DFT results

When the (001) surface of CaSnO3 (Cmcm) (ending in CaO over O, from the bulk band edges) is calculated with HSE06 hybrid DFT, the E_vac − E_CBM is 1.91 eV.
We ran HSE06 hybrid DFT on the (0 0 1) face of Mg2VO4 (#141) (terminated by a half-occupied layer of Mg2O4, with V and Mg2O4 beneath, from the bulk band edges) and found that its E_vac − E_CBM is 3.46 eV.
When the (1 1 0) face of α-PbO2-type magnesium fluoride (F-terminated, with Mg beneath, from the bulk band edges) is calculated with r2SCAN meta-GGA, the E_vac − E_CBM is 0.90 eV.
When the (0 1 0) face of HgCd2Te3 (#9) (HgCdTe2-terminated, with Cd2Te2 beneath, from the bulk band edges) is calculated with HSE06 hybrid DFT, the E_vac − E_CBM is 4.60 eV.
We ran HSE06 hybrid DFT on the (10-10) surface of Ba2CrNbO6 (P63/mmc) (ending in 2 O over half a plane of Ba2Cr4O2 and 4 O, from the bulk band edges) and found that its E_vac − E_CBM is 2.07 eV.
When the (1 1 2) face of Ba3InSe4Cl (#140) (terminated by a half-occupied layer of In2Cl2, with Se beneath, from the bulk band edges) is calculated with r2SCAN+rVV10, the E_vac − E_CBM is 2.91 eV.
We ran HSE06 hybrid DFT on the (0 0 1) face of ZnAl2Se3S (#1) (terminated by a half-occupied layer of Al, with Se beneath, from the bulk band edges) and found that its E_vac − E_CBM is 4.57 eV.
We ran r2SCAN meta-GGA on the (1 1 0) face of type-II clathrate germanium (#227) (terminated by 2 Ge, with 3 Ge beneath, from the bulk band edges) and found that its E_vac − E_CBM is 4.26 eV. Experimentally, Ge (cubic, Fd-3m) has an electron affinity of 4.13 eV.
We ran HSE06 hybrid DFT on the (100) surface of cubic Cs3Sb (Fm-3m) (ending in half a plane of Cs over CsSb, from the bulk band edges) (remark: The ionisation energy lies outside the usual range, so it may be wrong) and found that its E_vac − E_CBM is 0.02 eV. In the lab, Cs3Sb (DO3, Fm-3m) shows an electron affinity of 0.45 eV (film, approximate, p-type photocathode layer with excess Sb, optical absorption and photoemission).
When the (1 0 1) face of BaMnAsF (#129) (As-terminated, with MnF beneath, from the bulk band edges) is calculated with r2SCAN meta-GGA, the E_vac − E_CBM is 2.93 eV.
When the (10-11) surface of BaZn2V2O8 (P-3) (ending in O over Zn, from the bulk band edges) is calculated with r2SCAN meta-GGA, the E_vac − E_CBM is 3.02 eV.
When the (1 1 0) face of cubic barium titanate (terminated by a half-occupied layer of O, with BaTiO beneath, from the bulk band edges) is calculated with HSE06 hybrid DFT, the E_vac − E_CBM is 3.69 eV. In the lab, BaTiO3 (P4mm) shows an electron affinity of 3.82 eV.
When the (1 0 -2) face of C10H14N2O8P2Zn2 (#14) (terminated by H (out of ZnH), with C (out of CPO), N, H, C and H beneath, from the bulk band edges) is calculated with r2SCAN+rVV10, the E_vac − E_CBM is 3.64 eV.
We ran r2SCAN meta-GGA on the (1 1 0) face of LiSr2Fe2N3 (#15) (FeN-terminated, with Sr beneath, from the bulk band edges) and found that its E_vac − E_CBM is 2.20 eV.
We ran HSE06 hybrid DFT on the (0 0 1) face of Ca2O(SO4) (#12) (O-terminated, with OS beneath, from the bulk band edges) and found that its E_vac − E_CBM is 2.09 eV.
We ran r2SCAN meta-GGA on the (12-1) surface of PdS2O7 (P21/c) (ending in half a plane of O over 2 O, half a plane of O and SO2, from the bulk band edges) and found that its E_vac − E_CBM is 5.99 eV.
We ran r2SCAN meta-GGA on the (110) surface of Cu2MgSnSe4 (I-4) (ending in Se over CuMg, from the bulk band edges) and found that its E_vac − E_CBM is 5.20 eV.
We ran HSE06 hybrid DFT on the (2 1 0) face of MgGaO(BO3) (#62) (terminated by 4 O, with B beneath, from the bulk band edges) and found that its E_vac − E_CBM is 2.21 eV.
When the (1 1 0) face of Y4C3 (#220) (terminated by a half-occupied layer of C, with C and Y beneath, from the bulk band edges) is calculated with r2SCAN meta-GGA, the E_vac − E_CBM is 2.64 eV.
When the (0 0 1) face of Na2Cu2Si4O11 (#2) (O-terminated, with Cu beneath, from the bulk band edges) is calculated with r2SCAN meta-GGA, the E_vac − E_CBM is 4.45 eV.
We ran r2SCAN+rVV10 on the (110) surface of AgInSeS (Cc) (ending in Se over In, from the bulk band edges) and found that its E_vac − E_CBM is 5.10 eV.
When the (0 0 1) face of GdTa3O9 (#12) (Gd-terminated, with 2 O beneath, from the bulk band edges) is calculated with r2SCAN meta-GGA, the E_vac − E_CBM is 2.97 eV.
We ran HSE06 hybrid DFT on the (023) surface of SrGa2S4 (Cccm) (ending in half a plane of Ga2S2 over S, from the bulk band edges) and found that its E_vac − E_CBM is 2.85 eV.
When the (01-120) face of HgIn4P4S (#160) (Hg-terminated, with In4P4S beneath, from the bulk band edges) is calculated with HSE06 hybrid DFT, the E_vac − E_CBM is 4.36 eV.